Calculations on NiRuAl3 (space group Cmmm) with OFR2 (remark: doubtful: it includes the strain energy of another functional's geometry) yield a formation enthalpy of -0.57 eV/atom. Calculations on ordered Mn$_{2}$Ga$_{0.5}$In$_{0.5}$ (space group Cmmm) with SevenNet-l3i5 (machine-learned potential) (remark: doubtful: it relaxed to a cell whose proportions differ from the given one's by over 8%) yield an atomic volume of 13.6 Å³ per atom. Calculations on TiRu$_{5}$Al$_{4}$ (space group P4/mmm) (under 5 GPa) with M06-SX yield a calculated E$_{gap}$ of 0.00 eV. With DFT-HSE06, we obtain for CaAuBi (space group P6$_{3}$mc) (biaxially strained by -1.5% in the (0001) plane) a density of states within about 0.2 eV of the Fermi energy of 0.051 states/eV per atom. With optB88-vdW, we obtain for Al$_{6}$N$_{5}$As (space group R3) a calculated E$_{gap}$ of 2.28 eV. Calculations on Pd$_{2}$CoIn (space group P4/mmm) with PBEsol+DMFT yield a maximum long-time d-shell magnetic moment in the paramagnetic phase of 1.902 μ_B and a maximum instantaneous local moment of a d shell of 1.982 μ_B. With DFT-PBEsol, we obtain for Ca$_{3}$YTe$_{4}$ (space group Cmmm) a Debye temperature Θ$_{D}$ from the average sound velocity of 251.6 K. With CAM-B3LYP, we obtain for MgVO$_{3}$ (space group Cmcm) a calculated E$_{gap}$ of 7.61 eV.